Simulation summary

| crystal | space group | system | method | remark | result |
|---|---|---|---|---|---|
| clean RuAl(110) | - | Sn atom (in Cl2Sn; bonded to 2 Cl, and to Ru of the surface) of reacted SnCl4 (split into Cl2Sn (on Ru) and 2 × Cl (on Al and Ru)), 1.00 nm⁻² coverage | PBEsol ΔSCF on r²SCAN+rVV10 geometries | its lab check passed, but had no case like this; its calibration, in a metal, may not carry over; other products may be lower | binding energy of the Sn 3d5/2 photoemission line (zero at the Fermi level, calibrated using one measured line) 485.53 eV |
| sphalerite-type ZnO with Mg occupying 8.33% of the cation sublattice | - | cell and ions relaxed to zero stress, single Zn44Mg4O48 SQS cell | DFT (r2SCAN) | not checked against measurements | a lattice parameter 4.553 Å |
| amorphous Si3N4 with 4.3 NH2 and 4.3 NH per nm² | - | RuO4 adsorbed on a full inhibitor layer of butyltrihydroxysilane (bound by Si(nBu)(OH)3 + NH2* → SiC4H11O3* + NH3; 3.4 per nm²), 1.16 nm² cell | transition-state theory on rev-vdW-DF2//r²SCAN+rVV10 | not checked against measurements; one patch of a glass that a learned potential made; the slab has a lower form; with estimated vibrations | log10 of the first-order rate constant for molecular desorption in s⁻¹ at 150 °C 12.9 |
| tetragonal ZrO2 | - | Se-on-O substitution (Se_O) | hybrid DFT (HSE06) | an unsure finite-size correction; the host's gap may be too narrow | (6+/2+) CTL above the VBM 2.44 eV; (6+/2+) CTL below the CBM 3.30 eV |
| Li_i in a-SiBCN:H (8% H) | - | defect charge +1, ensemble average over cells | DFT (r2SCAN) | the glass is a bond-switching model | Bader charge of Li at the transition state of migration 0.91 e; N↑ − N↓ at the saddle point of migration 0 Bohr magnetons; nearest-neighbor distance of Li at the transition state of migration 1.99 Å; saddle-point strain energy of the amorphous network during migration -0.19 eV |
| wurtzite GaN | P63mc | Ca on Ga's site next to a vacancy of N, net spin 1 μB at charge +1 and 0 μB at charge 0 | DD-r²SCAN | such values missed their lab check | vertical transition energy for radiative electron capture, initial charge state +1 1.50 eV; E_opt (vertical), electron photoionization to the conduction band from charge 0 3.37 eV; vertical optical emission energy, defect to valence band, charge 0 before capture 0.32 eV; E_abs for hole photoemission to the valence band from q = +1 (vertical) 2.19 eV |
| non-crystalline InGaZnO4 | - | O atom (bonded to 1 In and 3 Ga; 3.16 Å from the defect) at an O vacancy holding two H (charge 0; as two H on metals; the missing O was bonded to 2 In, 1 Ga and 1 Zn; nearest metals In at 2.1 Å, Zn at 2.2 Å, Ga at 2.3 Å, In at 2.6 Å and Zn at 3.0 Å) | DFT (r2SCAN) | such values missed their lab check; a learned potential made the glass | ¹⁷O quadrupole coupling C_Q (eQV_zz/h) -2.85 MHz; EFG asymmetry parameter η 0.79 |
| the reaction cyclo[CCCHCHCHCH]* + O* → cyclo[CCCCHCHCH]* + OH* on Rh(211) | - | - | harmonic transition-state theory on RPBE//rev-vdW-DF2 | - | log10 of the forward rate constant in s⁻¹ at 200 °C, per site at unit coverages -1.6; log10 of the forward rate constant in s⁻¹ at 300 °C, per site at unit coverages 1.1; log10 of the forward rate constant in s⁻¹ at 400 °C, per site at unit coverages 3.0; lg(k_rev/s⁻¹) at 300 °C, site-normalised, unit coverages -0.4 |
| Si(100)-(2×1), with one H on each dimer atom | - | dichlorobis(cyclopentadienyl)hafnium adsorbed, 1.18 nm² cell | ωB97M-V//r²SCAN+rVV10 | not checked against measurements | molecular adsorption energy (negative if bound) -0.73 eV |
| the gas-phase ion-pair formation e⁻ + RuH(PF3)2 → Ru(PF3)2⁺ + H⁻ + e⁻ | - | - | r²SCAN-D4//ωB97X-D3(BJ) | not checked against measurements | thermochemical threshold at 0 K 9.32 eV |
| Ru(0001) with 4.0 F per nm² on its terrace | - | etch step *RuOF2 + *F → RuOF3(g) (the Ru is an adatom, and takes F from the terrace), 1.01 nm² cell | rev-vdW-DF2//r²SCAN+rVV10 | not checked against measurements; other bonds change too; the open-shell product is less sure | ΔE_r for forming the separated products 4.55 eV; desorption energy of the gaseous reaction product 4.49 eV; E_des of the product from its lowest-energy adsorbed state found 4.31 eV |
| Bi adatom on a free-standing 1H-MoSe2 monolayer containing a single top-layer Se vacancy | - | - | HSE06+rVV10 on r²SCAN+rVV10 geometries | the same calculation in r2SCAN+rVV10 missed its lab check | binding energy at the most stable site, relative to the free atom (positive = bound) 3.70 eV; energy change from an adatom on the pristine sheet to the most stable site -3.30 eV |
| reaction Ni(iPr-amd)* + H* → Ni* + HiPr-amd* on Ni-terminated δ-Ni2Si(100) (axes b < a < c) | - | HiPr-amd: N,N'-diisopropylacetamidine, iPr-amd: N,N'-diisopropylacetamidinate | optB88-vdW//rev-vdW-DF2 | this method puts whole depositions too far uphill | energy change of the surface reaction, each species adsorbed on its own -0.04 eV |
| zinc blende ZnSe | - | diffusion of interstitial H, path: the lowest for long-range travel, charge +1 | DFT-PBEsol | not checked against measurements | migration energy barrier 0.39 eV; pressure derivative of the migration barrier, dE_m/dP -6.1 Å^3; dE_m/dε for in-plane biaxial strain, (001) plane (ε > 0 in tension, min. over orientations) 3 meV/%; highest slope of migration energy vs. tensile biaxial strain in the (001) plane among hop orientations 53 meV/%; lowest (signed) strain coefficient of the migration energy among orientations, under uniaxial tension along [110] 2 meV/%; max. dE_m/dε over orientations (uniaxial stress ∥ [110], tensile ε > 0) 51 meV/% |
| amorphous In-Ga-Zn oxide (In:Ga:Zn = 1:3:2) | - | O atom (neighbours Ga at 1.89 Å (which has 4 O), Ga at 2.08 Å (5 O), Zn at 2.09 Å (4 O), Zn at 2.12 Å (5 O)), defect-free, quenched sample 3 | DFT (r2SCAN) | not checked against measurements; a learned potential made the glass | initial-state ΔBE(O 1s) vs. the O mean in the defect-free film 0.18 eV |
| gaseous TeH(NHMe) | - | name: hydrido(methylamido)tellurium | binary-encounter-Bethe (BEB) theory on Hartree-Fock orbitals with an ωB97M-V threshold | not checked against measurements | k_ion (Maxwellian electrons, k_BT = 2 eV) 6.3e-16 m³/s; k_ion (Maxwellian electrons, k_BT = 3 eV) 3.9e-15 m³/s; k_ion (Maxwellian electrons, k_BT = 5 eV) 2e-14 m³/s; k_ion (Maxwellian electrons, k_BT = 10 eV) 8.7e-14 m³/s |
| Al3Sc | Pm-3m | shear displacement of 1/2[1-10] across the (111) slip plane, slip between atomic layers separated by 2.36 Å | RPBE on r²SCAN geometries | not checked against measurements | γ_us (normal relaxation only) 847 mJ/m²; generalized stacking fault energy (GSFE) at the end of the slip path, relaxed only normal to the fault plane 485 mJ/m² |
| *CH3NH → *CH3 + *NH on the Si-terminated (111) facet of NiSi2 | - | - | RPBE//rev-vdW-DF2 | - | E_TS − E_IS, with the adsorbed reactant as initial state 2.69 eV |
| gaseous PtOCl⁻ | - | triplet, anion of: chlorooxoplatinum | ωB97X-D3(BJ) | - | harmonic vibrational frequency of mode 1 of 4 (ascending order) 141 cm-1; harmonic vibrational frequency of mode 2 of 4 (ascending order) 142 cm-1; harmonic vibrational frequency of mode 3 of 4 (ascending order) 331 cm-1; harmonic vibrational frequency of mode 4 of 4 (ascending order) 855 cm-1 |
| loss of one F atom from adsorbed SiClF3 to the Co/Si-terminated CoSi(100) surface, leaving SiClF2* and F* | - | - | RPBE//rev-vdW-DF2 | only an estimate, as no saddle converged | energy of the activated complex relative to the reactant in the gas phase 1.09 eV |
| amorphous indium gallium zinc oxide with an atomic ratio of In:Ga:Zn = 1:1:2 | - | O atom (bonded to 2 In, 1 Ga and 1 Zn at 1.85 to 2.44 Å), non-defective cell, melt-quench realization 1 | r²SCAN with semicore states | such values missed their lab check; a learned potential made the glass | ¹⁷O quadrupole coupling C_Q (eQV_zz/h) -2.30 MHz |
| amorphous Ta2O5 | - | reaction Ta-O + NH3 → Ta-NH2 + H-O of one molecule with one Ta-O bond, mean over 3 typical bonds | rev-vdW-DF2 on r²SCAN+rVV10 geometries | barely checked against measurements; a learned potential made the glass; probably about 0.2 eV too low, to judge by coupled cluster on molecules; the search is unsure in glasses with a metal; at some sites the attacked bond doesn't fully break; at some sites a higher saddle may lie on the way | energy of the transition state with respect to the separated reactants (free molecule and glass) 1.83 eV |
| m-HfO2 | - | B-on-Hf substitution (B_Hf), spin state with total moment 1 μB for defect charge 0 and 0 μB for defect charge -1 | HSE06 + one-dimensional multiphonon theory | it has rearranged away from the named sites; the host also self-traps holes; from an extrapolated curve; near or past the s-wave limit, so it only shows fast capture; such values missed their lab check badly, and real capture can be far faster | hole capture cross section by direct multiphonon emission at room temperature for the defect in charge state -1 1.2e-13 cm²; hole capture cross section by direct multiphonon emission at 150 K for the defect in charge state -1 2.5e-13 cm²; hole capture cross section by direct multiphonon emission at 450 K for the defect in charge state -1 8.1e-14 cm²; hole capture coefficient C_p at room temperature by direct multiphonon capture, initial charge state -1 8.2e-07 cm³/s; activation energy of the hole capture cross section near 300 K for charge state -1 -0.03 eV |
| gas-phase dissociative ionization e⁻ + BCl3(OMe2) → BCl2(OMe2)⁺ + Cl + 2 e⁻ | - | - | r²SCAN-D4//ωB97X-D3(BJ) | not checked against measurements | thermochemical threshold at 0 K 10.12 eV |
| amorphous organosilicate dielectric (SiCOH) averaging 0.33 methyl groups per silicon atom (simulated as Si30C10O55H30) | - | one Ne atom, in the limiting constriction of one cell, whose centre lies 2.05 Å from the nearest atom of the undistorted network, shortest contact 2.22 Å for Ne···H | PBE0-D3(BJ) on r²SCAN+rVV10 geometries | not checked against measurements; the glass is a bond-switching model | E_a for permeation (highest transition state on the easiest route through the glass vs. the free gas) 0.02 eV; diffusion activation energy E_D (maximum along the most favourable pathway through the glass, measured from the most stable site) 0.08 eV |
| Si dangling bond back-bonded to three O atoms near the interface of SiO2 on the polar (0001) and (000-1) faces of 4H-SiC | - | 4.6 Å into the amorphous SiO2 from interface 1, the Si face, (0001), of 4H-SiC against SiO2, total charge 0, reaction: Si• + HF → Si-F + H | r²SCAN+rVV10 | one path at one site in one model; the released atom ends up bonded, not free; an end point may not be fully relaxed; more than one step, with one saddle converged; the reactants have a lower arrangement; not checked against measurements | activation energy of the forward reaction 0.83 eV |
| solid In(Me)3 | - | molecular crystal, space group R3 | r²SCAN+rVV10//rev-vdW-DF2 | the same calculation in rev-vdW-DF2 missed its lab check on differences between like compounds; melting and decomposition are ignored; a very soft mode may overstate the entropy and pressure | log10 of the -75 °C saturation vapor pressure in Pa -4.3; log10 of the -25 °C saturation vapor pressure in Pa -0.5; log10 of the 25 °C saturation vapor pressure in Pa 2.0; T_subl at p_sat = 1 Torr 301 K |
| breaking of the Si-O bond in a cluster model of SiO2, SiF3-OSi(OSiH3)3, on reaction with OH⁻ in the aqueous phase | - | extra explicit waters: 3, etchant: 1 M, mechanism: associative | ωB97M-V/SMD//B3LYP-D4 | this method missed its lab check | complexation free energy at 25 °C (reactant complex minus separated reactants) 31.2 kJ mol⁻¹; relative Gibbs energy of intermediate 1 (adduct, 25 °C, separated reactants = 0) -92.4 kJ mol⁻¹; Gibbs energy at 25 °C of the second transition state, where the silicon–oxygen bond forms, referenced to infinitely separated reactants -60.5 kJ mol⁻¹; Gibbs free energy change from the separated reactants to the second intermediate, an adduct, at 25 °C -68.8 kJ mol⁻¹; Gibbs free energy of the third transition state (Si–O cleavage with 3 H transfers) relative to the separated reactants at 25 °C -23.1 kJ mol⁻¹; Gibbs free energy of the product complex relative to the separated reactants at 25 °C -76.4 kJ mol⁻¹ |
| amorphous indium gallium zinc oxide with an atomic ratio of In:Ga:Zn = 5:1:3 | - | O atom (bonded to 3 In and 1 Zn; to 2 In and 2 Zn without the defect; 3.86 Å from the defect) at interstitial H (charge -1; as a hydroxyl; nearest metals Zn at 2.7 Å, In at 2.8 Å, In at 2.8 Å, In at 2.8 Å and Zn at 2.9 Å) | HSE06 on r²SCAN geometries | such values missed their lab check; a learned potential made the glass; it may ionize in a larger cell; metals trap two of the electrons, and in HSE06 such forms are almost never as stable as charge +1; includes a lasting rearrangement of the glass | ¹⁷O quadrupole coupling C_Q (eQV_zz/h) 2.75 MHz |
| OH-terminated α-cristobalite SiO2(101) with 4.9 OH nm⁻² as single silanols | - | reaction O-InMe2* + O → O-InMe(CH2)* + OH (hydrogen abstraction by a radical; following O-H* + InMe3 → O-InMe2* + CH4; the grafted In is bonded to one O and one OH of the surface), A_cell = 1.63 nm² | r²SCAN+rVV10 | not checked against measurements | E_rxn (non-interacting reactants to non-interacting products) -0.17 eV; reaction energy ΔE from non-interacting reactants to adsorbed products, desorption not included -0.51 eV; ΔE for desorption of the volatile product 0.33 eV |
| H3O⁺-assisted cleavage of the Ti–O bond by HF in water for the Ti(OH)3-OTi(OH)3 cluster model of TiO2 | - | 3 extra explicit H2O, [preassociated etchant] = 1 M, via initial coordination of the entering group to the metal | ωB97M-V/C-PCM//B3LYP-D4 | this method missed its lab check; the change with temperature is unreliable; the metal has fewer neighbors than in many solids, so may react far more easily than its film; the metal may hold too few waters; ωB97M-V's barriers on metals are below measured ones; forms with a further bridge, which can be much lower, were left out | log10 of the pseudo-first-order Eyring rate constant per bond in s⁻¹ at 80 °C and 1 mol/L preassociated etchant 4.3 |
| bixbyite In2O3 | Ia-3 | Ga on In's site, on the 8a site with 6 O neighbours at a mean 2.18 Å, with the pure elements as reservoirs | r²SCAN with HSE06 band edges | not checked against measurements | formation energy ΔE_f with the Fermi level at the center of the bandgap -0.16 eV; favored charge state for the Fermi level at the gap center 0.00 e |